DFT results

Calculations on PdSeO4 (C2/c) with DFT-r2SCAN yield a theoretical least direct gap of 1.79 eV.

With r2SCAN+rVV10, we obtain for Ba2ScHO3 (I4mm) a volume of 16.5 Å³/atom.

With DFT-r2SCAN, we obtain for LaCo2 intermetallic (I41/amd) a formation energy of 0.06 eV/atom.

Calculations on ordered Sr0.5Ca1.5Sn (Pn-3m) with DFT-r2SCAN yield a formation energy of -0.73 eV/atom.

Calculations on yttrium osmium silicide (YOs2Si2) (I4/mmm) with r2SCAN+rVV10 yield a volume of 16.6 Å³/atom.

With DFT-r2SCAN, we obtain for silver mercury gold sulfide (AgHgAuS2) (P21) (spin-unpolarized) a density of 8.61 g/cm³ and a cohesive energy of 2.68 eV/atom.

Calculations on lanthanum europium hafnium nitride (LaEuHf3N5) (R3m) with DFT-r2SCAN (remark: the magnetic order is undecided) yield a largest atomic moment of 6.54 μB, a magnetisation of 0.59 T, a size of the spin polarisation at Fermi level of 27 % and a lead of parallel spins over the best other order of 3 meV per magnetic atom.

With DFT-r2SCAN, we obtain for calcium mercury fluoride (CaHgF4) (P4/mmm) a theoretical band gap of 3.06 eV.

With r2SCAN+U, we obtain for manganese uranium oxide (MnUO4) (R-3m) a largest atomic moment of 4.29 μB, a magnetisation of 0.00 T and a lead of parallel spins over the best other order of -3.3 meV per magnetic atom.

With r2SCAN+rVV10, we obtain for PdS2Br6 (C2) a net magnetic moment of 0.00 μB/atom.

Calculations on BiHg3Te4Br (P63mc) with r2SCAN+D4 yield a density of 7.70 g/cm³ and an energy above competing phases of 47 meV/atom.

With DFT (LDA), we obtain for LiMnPO4·6H2O (R3) (compare: mixture) a volume in LDA of 7.64 Å³ per atom, a formation energy in LDA of -1.546 eV per atom and a largest moment on an atom in LDA of 4.11 μB.